Simulation summary

r²SCAN+rVV10//rev-vdW-DF2 gives AlH3(N(CH3)3) adsorbed on Al-terminated D023-ZrAl3(110) (remark: the same calculation in rev-vdW-DF2 missed its lab check on binding energies; some starts fell apart, so it may be short-lived) a Gibbs adsorption energy within the harmonic approximation at 200 °C and 10 Pa of -0.61 eV, a Gibbs adsorption energy within the harmonic approximation at 300 °C and 10 Pa of -0.33 eV and a Gibbs adsorption energy within the harmonic approximation at 400 °C and 10 Pa of -0.06 eV.

RPBE on r²SCAN+rVV10 geometries gives an orthorhombic (Pca2_1) Hf₀.₅Zr₀.₅O₂(001) ferroelectric capacitor with O-terminated RuO₂(100) electrodes at zero bias (8 cation planes thick, ordered alloy, rutile RuO2 strained to fit the film, abrupt single-domain model, polarization counted from cubic fluorite, with 1/2 O removed and 1/2 N added for each outermost cation at its top interface, polarized toward the top interface) (remark: the same calculation in HSE06 missed its lab check; an electrode reconstructed; the film became distorted at an interface) a Φ_n (P pointing away from the interface) of 3.41 eV, an electron barrier height for polarization directed toward the interface of 1.73 eV, a p-type SBH (polarization away from the interface) of 0.74 eV and a hole SBH at the interface on the head side of the polarization vector of 2.42 eV.

PBEsol on HSE06 geometries gives the complex formed by Al on the Hf site and a H interstitial defect in o-HfO₂ [Pca2₁] (charge -1, spin 1/2, about C1 symmetry, nucleus: Al with 6 O at 1.87 to 2.04 Å, part of the defect, 3.9 Å from the atom with the most spin) (remark: this charge is never the stable one; the electron may be partly the host's own) a ²⁷Al quadrupolar coupling constant of 2.92 MHz and a local spin population from Voronoi analysis of 0.001 electrons.

r2SCAN predicts that the complex formed by Ti on the Hf site and a vacant O site in hafnon (HfSiO₄) (charge +2, atom: Hf with 7 O at 2.06 to 2.35 Å, 2.4 Å from the defect) has a ground-state q_Bader(Hf) of 2.74 e and a Δq_Bader(Hf) relative to the pristine bulk of 0.00 e.

binary-encounter-Bethe (BEB) theory on G0W0 levels//ωB97X-D3(BJ) predicts that gaseous PO2Br (name: bromodioxophosphorus) (remark: not checked against measurements) has an electron-impact ionisation rate coefficient for Maxwellian electrons at kT = 2 eV of 9.2e-17 m³/s, an electron-impact ionisation rate coefficient for Maxwellian electrons at kT = 3 eV of 1.1e-15 m³/s, an electron-impact ionisation rate coefficient for Maxwellian electrons at kT = 5 eV of 8.9e-15 m³/s and an electron-impact ionisation rate coefficient for Maxwellian electrons at kT = 10 eV of 5.4e-14 m³/s.

HSE06 ΔSCF on r²SCAN+rVV10 geometries predicts that a C atom (in C2H5S; bonded to 3 H and C) of reacted EtSH (split into C2H5S (on C) and H (on C)) on (2×1)-reconstructed bare diamond(100) surface with unbuckled dimers (0.99 nm⁻² coverage) (remark: not checked against measurements; other products may be lower) has a C 1s BE shift referenced to C with 3 H and one C as bonded neighbours in ethanethiol vapour of -0.58 eV.

CCSD(T)//ωB97X-D3(BJ) predicts that the reaction MoCl₅(SH)(g) + e⁻ → MoCl₅(g) + SH⁺(g) + 2e⁻ (remark: not checked against measurements; some of this molecule's thresholds have a large triples correction) has a thermochemical threshold at 0 K of 11.19 eV.

HSE06 on r²SCAN geometries predicts that R3m InGaZnO₄ with 11.1% of the In atoms replaced by Ce (1.4×10²¹ cm⁻³) (crystalline, Ga and Zn in distinct layers, ordered neutral dopants, lattice constants fixed at pristine r2SCAN values, SOC neglected) (remark: not checked against measurements) has a projection of the CBM state onto Ce of 1.4 % and a CBM exchange splitting ΔE_ex (minority − majority) of 0.001 eV.

r2SCAN predicts that GaN (P63mc) with F on 2.78% of the N sites (1.2×10²¹ cm⁻³) (periodic array of neutral dopants, at the undoped r2SCAN lattice, fourth-lowest competing form, site symmetry 3m) (remark: not checked against measurements) has an energy relative to the preferred form with site symmetry m of 0.53 eV, a mean nearest-neighbour distance of fluorine of 2.180 Å, a shortest distance from F to an atom in its first coordination shell of 2.004 Å, a maximum nearest-neighbour distance of F of 2.708 Å and a F off-center displacement of 0.88 Å.

PBEsol predicts that the band of the Si-O stretch of O bonded to Hf and Si (mixed with the Hf-O stretch of O bonded to Hf and Si; one mode per cell) at the reacting site after the step O-H* + HfCp(NMe2)3 → O-Hf(C5H5)(NMe2)2* + HNMe2 on α-cristobalite SiO2(101) with 4.9 single silanols per nm² (1.6 nm² cell) (remark: the product may have lower forms) has an average length of the bonds undergoing the stretching vibration of 1.612 Å.

PBEsol ΔSCF on r²SCAN+rVV10 geometries predicts that a C atom (bonded to O and Mo, and to N of the surface) of intact adsorbed Mo(CO)6 on pristine GaN (101̄0) facet (1.01 nm⁻² coverage) (remark: its lab check passed, but had no case like this; less sure, as electrons probably drifted into a level that the hole pulls down) has a C 1s core ionization energy (relative to the vacuum level of the surface with no adsorbate, calibrated using one experimental peak) of 291.78 eV.

TASK on r²SCAN geometries gives Zn₂SnO₄ (P₄₁₂₂) doped with In on 3.12% of the Zn sites (7.7×10²⁰ cm⁻³) (charge-neutral periodic doping, site bonded to 6 oxygen atoms, cell fixed to the undoped r2SCAN lattice, dopant site symmetry 2, no spin-orbit interaction) (remark: not checked against measurements; another form is close in energy, and other methods may prefer it) a rigid-band Fermi level above the CBM of the pristine host at the same electron density of 0.888 eV and a density of states at E_F with the host bands unperturbed and E_F shifted to give the same electron concentration of 1.6e+21 per eV per cm³.

harmonic transition-state theory on r²SCAN+rVV10//rev-vdW-DF2 gives the reaction Al(C2H5)2(EtCp)* → Al(C2H5)2* + (EtCp)* on Al-terminated RuAl(100) (remark: the same calculation in rev-vdW-DF2 missed its lab check on barriers; an adsorbate's ring lies on the surface, and has nearly left its metal; no saddle, and the path may rise further) a lg(k_fwd/s⁻¹) at 200 °C of 11.0, a lg(k_fwd/s⁻¹) at 300 °C of 11.3 and a lg(k_fwd/s⁻¹) at 400 °C of 11.5.

HSE06-D3(BJ)//r²SCAN+rVV10 predicts that the reaction Ca* + 2 F* + H(Me2amd)(g) → Ca vacancy + CaF(Me2amd)(g) + HF(g) (Me2amd = N,N'-dimethylacetamidinate) at a top Ca atom (originally bonded to 7 F) on CaF₂(111) (cell area 1.52 nm²) (remark: r2SCAN+rVV10 missed its lab check on which materials etch) has a ΔE_rxn per atom removed (overall reaction) of 6.64 eV.

RPBE on rescaled r²SCAN geometries gives an unsupported Ø 0.44 nm nanowire with [101̄0] axial orientation, made of Pd₂Al₃ [P3̄m1] (modeled as a periodic Al₄Pd₃ cell of 7 atoms) (remark: not checked against measurements; partly reconstructed from the ideal cut; run without spin, though it may be magnetic) an energy ΔE above the bulk crystal at T = 0 K with Pd metal as the reservoir for atoms in excess of stoichiometry of 1.103 eV atom⁻¹ and a 0 K surface excess energy per nominal area with a metallic Pd reservoir for off-stoichiometric atoms of 1.19 J m⁻².

r2SCAN predicts that KTaO3 [Pm-3m] (cubic perovskite structure, in tension along [110], other stresses relaxed) (remark: run without spin, though a magnetic state lies lower at the highest stress) has a separation of the potassium–oxygen neighbours most extended by the load at 0% applied tensile strain of 2.822 Å.